DFT results

cleavage of the ZrF₂–F bond in gas-phase ZrF₃
functional: r²SCAN-D4//ωB97X-D3(BJ)
remark: not checked against measurements; a ground state's spin is unsure
dissociation energy at 0 K: 6.91 eV

α-cristobalite SiO₂(101) with single silanols (one OH per surface Si) at 4.9 per nm², reaction O-AlMe2* + H2O + H2O → O-AlMe(OH)* + CH4 + H2O (co-reactant's ligand exchange; following O-H* + AlMe3 → O-AlMe2* + CH4; the grafted Al is bonded to one O and one OH of the surface), 1.63 nm² cell
functional: transition-state theory on RPBE//r²SCAN+rVV10
remark: r2SCAN+rVV10 missed its lab check on barriers; other bonds change too
log10 of the rate constant in s⁻¹ from the adsorbed state at 100 °C: 8.8
log10 of the rate constant in s⁻¹ from the adsorbed state at 200 °C: 9.7
log10 of the rate constant in s⁻¹ from the adsorbed state at 300 °C: 10.3
log10 of the rate constant in s⁻¹ from the adsorbed state at 400 °C: 10.7

reaction C₂F₅I(g) + e⁻ → CF₃CFI⁺(g) + F⁻(g) + e⁻, parent molecule: pentafluoroiodoethane
functional: r²SCAN-D4//ωB97X-D3(BJ)
remark: not checked against measurements
reaction threshold energy from thermochemistry at 0 K: 10.06 eV

isolated neutral Ti–Sn atom pair, lowest electronic state found, relative to the separate atoms
functional: scalar-relativistic r²SCAN
remark: not checked against measurements; r2SCAN's free Ti atom has a configuration that isn't the lowest in CCSD(T)
potential energy of interaction with the atoms 1.6 Å apart: 13.24 eV
potential energy of interaction with the atoms 1.8 Å apart: 5.125 eV
potential energy of interaction with the atoms 2 Å apart: 1.241 eV
potential energy of interaction with the atoms 2.2 Å apart: -0.691 eV
potential energy of interaction with the atoms 2.4 Å apart: -1.608 eV

zinc-blende boron monophosphide, Al interstitial, charge +3, no free-carrier scattering, 1e20 defects/cm³
functional: PBEsol (partly with r²SCAN force constants) + T-matrix and Boltzmann transport
remark: the same calculation in r2SCAN missed its lab check on dopants that give free carriers; from a small supercell, whose images affect the defect strongly
lattice thermal conductivity κL at 200 K: 406 W m⁻¹ K⁻¹
lattice thermal conductivity κL at 400 K: 180 W m⁻¹ K⁻¹
lattice thermal conductivity κL at 600 K: 125 W m⁻¹ K⁻¹

F interstitial in amorphous In-Ga-Zn-O (In:Ga:Zn = 2:1:3), at a site where it rests at charge -1 as a fluoride ion, with F bonded to Zn at 2.00 Å, Zn at 2.23 Å, Fermi level at the conduction band minimum, against ½F2
functional: HSE06 (relaxed in HSE06)
remark: a learned potential made the glass; not checked against measurements; one site in one model
E^f (q = -1): -2.96 eV

bare Pt(111), one impact of a neutral 6.8 eV Xe atom, incident at 45° from the normal, on a line that passes 1.69 Å from Pt at the top and 0.41 Å from Pt at the top, slab at 0 K, depths below the host's highest atom, negative above it
functional: r²SCAN molecular dynamics
remark: one trajectory, not a mean
PE gain (t = 109.1 fs): 2.13 eV
PE gain (t = 135.6 fs): 1.45 eV
PE gain (t = 187.1 fs): 1.27 eV
PE gain (t = 236.4 fs): 1.25 eV
PE gain (t = 285.7 fs): 1.02 eV
PE gain (t = 335.2 fs): 0.85 eV

free-standing α-Al₂O₃(0001) thin film (corundum, R-3c, 8 cation layers), indexed on a 4.8 × 4.8 × 13.0 Å cell, with 2 H2O taken up on each face per 20 Å² cell
functional: r²SCAN+rVV10
remark: not checked against measurements
⟨q_Bader⟩ of surface H₂O not bound to cations: 0.00 e

*C₂H₂ → *CHC + *H on the N/Ti-terminated TiN(100) facet
functional: rev-vdW-DF2
remark: this method missed its lab check
energy barrier for the surface reaction from the adsorbed initial state: 1.07 eV
TS energy vs. gas-phase reactant: 0.37 eV

amorphous ternary oxide containing gallium and zinc in a mole ratio of 1 to 5, O atom (bonded to 1 Ga and 2 Zn; 3.03 Å from the defect) at an O vacancy (charge 0; the missing O was bonded to 1 Ga and 3 Zn; nearest metals Zn at 1.3 Å, Zn at 1.6 Å, Zn at 1.8 Å, Ga at 2.3 Å and Zn at 3.3 Å)
functional: HSE06 on r²SCAN geometries
remark: such values missed their lab check; a learned potential made the glass
electric quadrupole coupling constant C_Q of the O-17 nucleus: -4.67 MHz

hydroxylated monoclinic ZrO2(-111), with 4.5 bridging OH per nm², reaction [C6H6N]* + Hf(NMe2)4 → NMe2* + [C6H6N]Hf(NMe2)3* (Hf(NMe2)4 = tetrakis(dimethylamido)hafnium) at a full inhibitor layer of aniline (bound by aniline + OH* → C6H6N* + H2O; 2.3 per nm²), 1.33 nm² cell
functional: HSE06-D3(BJ)//r²SCAN+rVV10
remark: not checked against measurements; in the adsorbed product the ligand only bridges to the surface
reaction energy to the adsorbed products, relative to the separated reactants: -0.91 eV

Ti-alloyed polar Pca2₁ Hf₀.₅Zr₀.₅O₂ with Ti on 12.5% of cation sites, (001) film at 0% biaxial strain, one quasi-random Hf14Zr14Ti4O64 cell, single domain, axis 1 the long one and 3 along the polarization as counted from fluorite
functional: LDA
remark: not checked against measurements
C11: 376 GPa
C22: 397 GPa
C33: 378 GPa
C23: 128 GPa
C13: 108 GPa
C12: 148 GPa